Computed values

Compound	Symmetry	System	experiment	Theory	CBM depth below vacuum [eV]
TiSiO₄ (titanium orthosilicate)	Cmmm	(100)-oriented surface, slab thickness = 6.3 Å	-	PBEsol+U	4.26
GaAlN2	R3m	(11-20) surface, 6.3 Å film	-	PBE0@PBE	3.07
δ-gallium(II) selenide	-	free-standing 2D crystal, 2 ML	GaSe (phase not stated): electron affinity = 3.35 eV	PBE+D3(BJ)	3.97
PbCdSSe(11-20)	R3m	slab thickness = 8.3 Å	-	HSE06	3.28
HgZnTe2	R3m	(11-20) surface, 4.4 Å film	-	r²SCAN+D4	3.53
WMoS₄	-	neutral W-on-Mo antisite (W(Mo)) in a sheet, supercell of 36 atoms	-	r2SCAN	4.25
SiPb	P63mc	(11-20) surface, 4.4 Å film	-	PBE	4.30
wurtzite indium(III) antimonide(11-20)	-	slab thickness = 9.1 Å	InSb (zincblende, F-43m): electron affinity = 4.6 eV (300 K)	LDA	3.99